Calculated properties

BaNaSb [P-62m] was studied in r²SCAN+rVV10, where its mh* (ab plane) equals 0.89 m₀ and its effective mass of holes in the c direction equals 0.16 m₀.

Within r²SCAN+rVV10, C22H13BrO3 [P-1] is found to have a mh* (6° from b) of 4.9 m₀ and an effective mass of holes at 12° to the bc-plane normal of 14 m₀.

Within r²SCAN+rVV10, C7H4OCl2 [P21] is found to have a hole effective mass along a of 1.4 m₀, an effective mass of holes in the b direction of 5.6 m₀ and an effective mass of holes along c* of 30 m₀.

AgBi5Sr8 [I-4] was studied in r²SCAN+rVV10, where its mh* (ab plane) equals 1.1 m₀ and its effective mass of holes in the c direction equals 1.3 m₀.

Within DFT-r2SCAN, Ga2TeS2 [Cc] is found to have an effective hole mass along a direction tilted 3° from the c axis of 0.47 m₀, an effective mass of holes at 3° to the bc-plane normal of 2.4 m₀ and an effective mass of holes in the b direction of 2.6 m₀.

Ca2LuO6Ru [C2/m] was studied in DFT-r2SCAN, where its mh* at 27° from [101] equals 3.4 m₀, its effective mass of holes in the b direction equals 5.2 m₀ and its mh* at 7° from [10−1] equals 5.4 m₀.

Within r²SCAN+rVV10, K2Se6UY2 [C2/m] is found to have an effective mass of holes in the b direction of 9.0 m₀ and a hole effective mass along a of 11 m₀.

Ta2Ir2GaSb [I-42d] was studied in DFT-r2SCAN, where its mh* (ab plane) equals 0.56 m₀ and its effective mass of holes in the c direction equals 1.2 m₀.

BaFe4O8Sr [P-31m] was studied in r²SCAN+U, where its mh* (ab plane) equals 6.7 m₀ and its effective mass of holes in the c direction equals 3.0 m₀.

Ba2CaF2O2 [I4/mmm] was studied in DFT-r2SCAN, where its mh* (ab plane) equals 0.96 m₀.

paracelsian-type Ga2O8Si2Sr was studied in DFT-r2SCAN, where its effective hole mass along a direction tilted 6° from the c axis equals 5.2 m₀, its effective mass of holes in the b direction equals 22 m₀ and its effective mass of holes at 6° to the bc-plane normal equals 39 m₀.

AcN4Rb2Re [Pmn21] was studied in DFT-r2SCAN, where its hole effective mass along a equals 2.3 m₀, its effective mass of holes in the c direction equals 3.2 m₀ and its effective mass of holes in the b direction equals 3.3 m₀.

C14H13N5O2S [P-1] was studied in r²SCAN+rVV10, where its effective hole mass along a direction tilted 15° from the c axis equals 24 m₀ and its mh* (21° from b*) equals 47 m₀.

Within r²SCAN+U+rVV10, Br8CrCs3Tl3 [C2/m] is found to have a hole effective mass along a of 7.1 m₀ and an effective mass of holes in the b direction of 20 m₀.

Li2SiTe3 [Cmc21] was studied in r²SCAN+rVV10, where its effective mass of holes in the c direction equals 0.24 m₀, its hole effective mass along a equals 2.0 m₀ and its effective mass of holes in the b direction equals 2.0 m₀.

Within r²SCAN+rVV10, CdLiRbSe2 [I-4m2] is found to have a mh* (ab plane) of 3.3 m₀ and an effective mass of holes in the c direction of 0.37 m₀.

AlO4RbSi [P63] was studied in DFT-r2SCAN, where its mh* (ab plane) equals 8.7 m₀ and its effective mass of holes in the c direction equals 1.6 m₀.

Within DFT-r2SCAN, LaO6RuSb [P312] is found to have a mh* (ab plane) of 2.4 m₀.

hexagonal perovskite Ba3LaO9Ru2 was studied in DFT-r2SCAN, where its mh* (ab plane) equals 7.8 m₀ and its effective mass of holes in the c direction equals 13 m₀.

Within r²SCAN+U, BaCoO6Se2 [C2/c] is found to have a hole effective mass at 9° from the a axis of 20 m₀ and an effective mass of holes in the b direction of 29 m₀.

Within r²SCAN+rVV10, BaBr6NaTb [P-31c] is found to have a mh* (ab plane) of 14 m₀ and an effective mass of holes in the c direction of 1.8 m₀.

BaCa2F6 [C2/m] was studied in DFT-r2SCAN, where its effective mass of holes in the b direction equals 4.0 m₀.

Within DFT-r2SCAN, Al2F2O4Si [Pnma] is found to have an effective mass of holes in the c direction of 1.8 m₀, a hole effective mass along a of 3.3 m₀ and an effective mass of holes in the b direction of 6.2 m₀.

Within r²SCAN+rVV10, I5Li4Na [I4/mmm] is found to have a mh* (ab plane) of 1.3 m₀ and an effective mass of holes in the c direction of 2.1 m₀.